* (2×1)-reconstructed Si(100) carrying one Cl on every dimer atom, etch step Cl(g) → Cl (on the site's own Si), with the surface's Ge-Si (the named bond) parted (the first reaction of Cl• near the Si-Ge back bond of (*Ge)(*Si)SiCl2; once the site has reacted with 1 Cl2; Ge in place of one of the site's Si neighbours), simulation cell with a 1.18 nm² cross-section parallel to the surface: r²SCAN+rVV10 (remark: this method missed its lab check on barriers; another bond may react more easily; includes the strain of a crowded layer; semilocal DFT tends to lower or remove radicals' barriers; the path was followed in a higher electronic state; the saddle may be that of another motion) activation barrier (from the adsorbed state) 0.08 eV, reverse barrier 2.30 eV